{"formula": "BaGa2ZrO6", "sg": "P4/mmm", "xc": "HSE03", "theoretical smallest direct gap [eV]": 3.277}